Calculated properties

Ca₃Ge₅ in Cmcm by r2SCAN meta-GGA => mean Bader basin volume (Ca) 14.4 Å³, mean Bader basin volume (Ge) 27.4 Å³
Ba₂In₄GaAl₃ in P4̄m2 by r2SCAN meta-GGA => mean Bader basin volume (Ba) 28.4 Å³, mean Bader basin volume (In) 31.0 Å³, mean Bader basin volume (Ga) 24.1 Å³, mean Bader basin volume (Al) 20.6 Å³
C₁₂H₁₀CuN₁₂ in P1̄ by r2SCAN+rVV10 => mean Bader basin volume (Cu) 9.9 Å³, mean Bader basin volume (C) 8.2 Å³, mean Bader basin volume (N) 16.7 Å³, mean Bader basin volume (H) 4.7 Å³
MgFeB₄ in Cmmm by r2SCAN meta-GGA => mean Bader basin volume (Mg) 4.9 Å³, mean Bader basin volume (Fe) 9.3 Å³, mean Bader basin volume (B) 9.2 Å³
HfIr₂Al₃ in Pmc2₁ by r2SCAN meta-GGA => mean Bader basin volume (Hf) 12.9 Å³, mean Bader basin volume (Ir) 30.5 Å³, mean Bader basin volume (Al) 6.7 Å³
Hf₂Ti₄C₃S₃ in C2/c by r2SCAN meta-GGA => mean Bader basin volume (Hf) 11.7 Å³, mean Bader basin volume (Ti) 9.0 Å³, mean Bader basin volume (C) 13.9 Å³, mean Bader basin volume (S) 19.7 Å³
FeSe₂O₅ in C2/c by r2SCAN+U => mean Bader basin volume (Fe) 9.8 Å³, mean Bader basin volume (Se) 14.9 Å³, mean Bader basin volume (O) 14.2 Å³
BaAu₂SnTe₄ in I222 by r2SCAN+rVV10 => mean Bader basin volume (Ba) 30.1 Å³, mean Bader basin volume (Au) 28.6 Å³, mean Bader basin volume (Sn) 24.1 Å³, mean Bader basin volume (Te) 40.0 Å³
Bi2SnS4 in R-3m by r2SCAN+rVV10 => mean Bader basin volume (Bi) 22.6 Å³, mean Bader basin volume (Sn) 21.6 Å³, mean Bader basin volume (S) 28.1 Å³
CsGaCr₂O₈ in C2/m by r2SCAN meta-GGA => mean Bader basin volume (Cs) 35.5 Å³, mean Bader basin volume (Ga) 6.8 Å³, mean Bader basin volume (Cr) 7.3 Å³, mean Bader basin volume (O) 16.4 Å³
ZnIn₈Sn₂ in C2/m by r2SCAN meta-GGA => mean Bader basin volume (Zn) 19.6 Å³, mean Bader basin volume (In) 25.8 Å³, mean Bader basin volume (Sn) 28.6 Å³
Ta₂Pt in Fmmm by r2SCAN meta-GGA => mean Bader basin volume (Ta) 15.7 Å³, mean Bader basin volume (Pt) 19.1 Å³
NaAlH3 in Imm2 by r2SCAN meta-GGA => mean Bader basin volume (Na) 10.2 Å³, mean Bader basin volume (Al) 9.4 Å³, mean Bader basin volume (H) 15.7 Å³
NbFe₄P₂ in P4₂/mnm by r2SCAN meta-GGA => mean Bader basin volume (Nb) 13.7 Å³, mean Bader basin volume (Fe) 10.3 Å³, mean Bader basin volume (P) 14.9 Å³
CaNi₄Ga₈ in I4/mmm by r2SCAN meta-GGA => mean Bader basin volume (Ca) 12.5 Å³, mean Bader basin volume (Ni) 13.3 Å³, mean Bader basin volume (Ga) 14.9 Å³
C₃₀H₂₀Cl₂ in P1̄ by r2SCAN+rVV10 => mean Bader basin volume (C) 10.8 Å³, mean Bader basin volume (H) 6.3 Å³, mean Bader basin volume (Cl) 30.3 Å³
Bi₁₀Te₃ in R3̄m by r2SCAN+rVV10 => mean Bader basin volume (Bi) 34.3 Å³, mean Bader basin volume (Te) 38.8 Å³
Fr₂VS₂ in Ibam by r2SCAN+rVV10 => mean Bader basin volume (Fr) 42.2 Å³, mean Bader basin volume (V) 12.8 Å³, mean Bader basin volume (S) 34.5 Å³
Ba₂SiP₂ in P2₁/c by r2SCAN+rVV10 => mean Bader basin volume (Ba) 27.7 Å³, mean Bader basin volume (Si) 16.6 Å³, mean Bader basin volume (P) 36.1 Å³
Ti₅Sn₄ in P6₃/mcm by r2SCAN meta-GGA => mean Bader basin volume (Ti) 12.7 Å³, mean Bader basin volume (Sn) 26.9 Å³
Ba8RhAg2 in C2/m by r2SCAN+rVV10 => mean Bader basin volume (Ba) 51.6 Å³, mean Bader basin volume (Rh) 41.2 Å³, mean Bader basin volume (Ag) 45.2 Å³
cesium hexachlorotungstate(V) in R3̄ by r2SCAN+U+rVV10 => mean Bader basin volume (Cs) 36.0 Å³, mean Bader basin volume (W) 11.6 Å³, mean Bader basin volume (Cl) 29.2 Å³
Sn2SeS in Pmn21 by r2SCAN+rVV10 => mean Bader basin volume (Sn) 23.5 Å³, mean Bader basin volume (Se) 29.4 Å³, mean Bader basin volume (S) 27.3 Å³
Ti4NiN2 in Cmcm by r2SCAN meta-GGA => mean Bader basin volume (Ti) 9.9 Å³, mean Bader basin volume (Ni) 19.6 Å³, mean Bader basin volume (N) 11.6 Å³